First-principles data

aminated m-HfO2(001) surface with bridging NH2 and bridging OH coverages of 3.8 and 3.8 nm⁻², respectively, F atom (bonded to B; accepting an H bond from N, accepting an H bond from O) of intact adsorbed BF3, coverage 0.95 per nm² by r²SCAN ΔSCF on r²SCAN+rVV10 geometries (remark: not checked against measurements; the surface is metastable, as it has a lower form) → core-level F 1s binding-energy shift (relative to F bonded to B in gaseous BF3) -4.13 eV, initial-state part of the F 1s shift (relative to F bonded to B in gaseous BF3) -2.06 eV, final-state (screening) part of the F 1s shift (relative to F bonded to B in gaseous BF3) -2.07 eV
alpha-Al2O3 (R-3c), Cl on O's site next to F on O's site, charge -2, atom: F with 3 Al at 1.78 to 2.25 Å and 2 O at 2.09 to 2.17 Å, part of the defect by HSE06 ΔSCF on r²SCAN geometries (remark: such values missed their lab check, which had only other elements) → core-level F 1s binding-energy shift (relative to F on O's site at charge +1) -4.09 eV